Formula, Symmetry, Functional, Remark, Result
Cu3GaAl2Se6, C2, r2SCAN, signs depend on the cell's orientation, electrons' part of the Pockels coefficient (r61) 1.21 pm/V; electrons' part of the Pockels coefficient (r43) -1.11 pm/V; electrons' part of the Pockels coefficient (r12) 1.20 pm/V; electrons' part of the Pockels coefficient (r32) -1.11 pm/V; electrons' part of the Pockels coefficient (r52) 0.24 pm/V; electrons' part of the Pockels coefficient (r63) 0.24 pm/V
lithium niobate-type magnesium titanate, -, r2SCAN, signs depend on the cell's orientation, electrons' part of the Pockels coefficient (r33) 4.67 pm/V; electrons' part of the Pockels coefficient (r51) 0.78 pm/V; electrons' part of the Pockels coefficient (r13) 0.70 pm/V; electrons' part of the Pockels coefficient (r22) -0.47 pm/V